Task: estimate the DFT-r2SCAN result for Tl4CaU3O12 in Im-3m, cubic.
Answer: volume 16.3 Å^3/atom

Task: estimate the DFT-r2SCAN result for YNi4Zn in F-43m, cubic.
Answer: shear modulus 57 GPa and elastic modulus 152 GPa

Task: estimate the DFT-r2SCAN result for Co2HfGe in Pnma, orthorhombic.
Answer: site magnetic moment (max.) 1.15 μB, saturation magnetisation μ_0M_s 0.00 T, absolute value of the spin polarization at EF 0.00 % and energy of the lowest non-ferromagnetic order relative to the ferromagnetic state -42 meV per magnetic atom

Task: estimate the DFT-HSE06 result for olivine-type NaLuSiO4.
Answer: total magnetic moment per atom 0.00 μB/atom

Task: estimate the DFT-r2SCAN result for Ag15Cu8Hg(PO4)8 in P1, triclinic.
Answer: formation energy from the elements -1.25 eV atom⁻¹

Q: What does DFT-r2SCAN give for LaIn3 in Pm-3m, cubic?
A: The mass density is 7.41 g/cc, the decomposition energy (negative if stable) is 10 meV atom⁻¹, the cohesive energy of the solid is 3.37 eV atom⁻¹ and the density of states at the Fermi energy is 0.58 per eV per atom.

Q: What does DFT-r2SCAN give for Be2TaN3 in Cmc21?
A: The mass density is 7.03 g/cc, the decomposition energy (negative if stable) is 87 meV atom⁻¹ and the cohesive energy of the solid is 6.14 eV atom⁻¹.

Q: What does DFT-r2SCAN give for a (001)-oriented BaNd2Ir2H12Te surface in C2/m, monoclinic?
A: The surface energy γ is 0.32 J/m2.

Task: estimate the DFT-r2SCAN result for a (001)-oriented Mg12TeS11 surface in P21/m, monoclinic.
Answer: ionisation energy 3.99 eV

Q: What does DFT-r2SCAN give for InAlCl4 in Pnma, orthorhombic?
A: The total magnetic moment per atom is 0.00 μB/atom.

Q: What does r²SCAN+rVV10 give for Sr2Ca3As3 in P63/mcm?
A: The formation energy from the elements is -1.29 eV atom⁻¹.

Q: What does DFT-r2SCAN give for a (001)-oriented Sr2IrVO6 surface in I4/m, tetragonal (remark: on (001), C next to Sr and V, H to O)?
A: The r2SCAN final-state (FS) energy of CH4 split into neighbouring adsorbates is -0.28 eV.

Q: What does r²SCAN+rVV10 give for Ge(SeO4)2 in P-3, trigonal?
A: The volume is 12.5 Å^3/atom.

Task: estimate the r²SCAN+rVV10 result for Hf6Ge7Se7 in P4/nmm, tetragonal.
Answer: mass density 9.33 g/cc, decomposition energy (negative if stable) 70 meV atom⁻¹, cohesive energy of the solid 5.35 eV atom⁻¹ and density of states at the Fermi energy 0.12 per eV per atom

Q: What does r²SCAN+rVV10 give for MgNiIn4Al4F30 in P-1, triclinic?
A: The formation energy from the elements is -3.20 eV atom⁻¹.

Q: What does r²SCAN+U+rVV10 give for (H3O)PbFe5(HSO4)6(SO4)6 in P1?
A: The bulk modulus K is 27 GPa.

Q: What does r²SCAN+rVV10 give for CdZn3Se4 in P-43m, cubic?
A: The total magnetic moment per atom is 0.00 μB/atom.

Task: estimate the r²SCAN+rVV10, against HSE06's band edges result for the H interstitial in Ga4Al5Sb9 in P3m1, trigonal.
Answer: trap depth of the deepest defect level, relative to the nearest band edge 0.36 eV, position of the defect's donor level below E_CBM 0.78 eV, acceptor ionisation energy (EA − EV) 0.36 eV and formation energy of interstitial H⁺ with the Fermi level at the valence band maximum 1.52 eV

Q: What does DFT-r2SCAN give for Ti3TaO3N in P4mm, tetragonal?
A: The total magnetic moment per atom is 0.00 μB/atom.

Task: estimate the DFT-HSE06 result for K3VSe4 in P212121.
Answer: calculated minimum direct band gap 2.25 eV

Task: estimate the DFT-r2SCAN result for SrTaOF5 in Pmmn, orthorhombic.
Answer: bulk modulus K 65 GPa

Q: What does r²SCAN+rVV10 give for a (001)-oriented Ba2PdO3 surface in Immm, orthorhombic?
A: The ionisation energy is 2.41 eV.

Task: estimate the DFT-r2SCAN result for a (013)-oriented HfTa2C2 surface in Fddd, orthorhombic.
Answer: surface energy γ 2.15 J/m2

Q: What does DFT-r2SCAN give for Y2AgAlO5 in P-6m2, hexagonal?
A: The bulk modulus K is 146 GPa.